Simulation summary

## Σ3 (77-5)//(-1 -1 11) asymmetric [1-10] tilt boundary of a rock-salt MgO bicrystal
r2SCAN meta-GGA results
remark: not checked against measurements
energy per unit area to cleave the defect-free crystal along the boundary planes: 6.14 J/m^2